Computed values

Calculations on Hf3Co4Ge2Si2 in Immm with HSE06 yield a DOS within ~0.4 eV of E_F of 0.359 states/eV per atom. Calculations on CoIn2 in I4/mcm with r2SCAN (remark: doubtful) yield a DOS within ~0.4 eV of E_F of 0.627 states/eV per atom. With PBEsol, we obtain for V3Ir5 in Amm2 a DOS within ~0.4 eV of E_F of 0.845 states/eV per atom. With r2SCAN+SOC, we obtain for a neutral indium-on-iridium antisite (In_Ir) in Y5Ir2In4 in Pbam (44-atom cell) a DOS within ~0.4 eV of E_F of 0.510 states/eV per atom. With r2SCAN+D3(BJ), we obtain for phosphorus incorporated on the sulfur sublattice (P_S) (next to 2 Mo and 1 V) in V2TiMoS8 in Pmm2 (12.5% P) a DOS within ~0.4 eV of E_F of 0.323 states/eV per atom, a spin polarisation in the vicinity of the Fermi level of 5.33 %, a net magnetic moment of the simulation cell (spin only) of 1.893 Bohr magnetons and a largest atomic spin magnetic moment of 1.366 Bohr magnetons. Calculations on YNi4In in F-43m with HSE06 yield a DOS within ~0.4 eV of E_F of 0.496 states/eV per atom. Calculations on a neutral gold-on-tin antisite (Au_Sn) in Au3In4Sn2 in P-3m1 (36-atom cell) with SOGGA yield a DOS within ~0.4 eV of E_F of 0.368 states/eV per atom. With LDA, we obtain for a neutral zirconium-on-hafnium antisite (Zr_Hf) in HfZrGe2As2 in P4mm (24-atom cell) a DOS within ~0.4 eV of E_F of 0.343 states/eV per atom.